We ran GGA-PBEsol on Au6GeIn2Sn7Sr4 (I-42m, #121) (remark: doubtful: the cell and its end members may not have kept one structure) and found that its mixing energy relative to Sr2InAu3Sn4 and Sr2InAu3Ge4 in the P-4m2 structure is 8.973 meV per atom.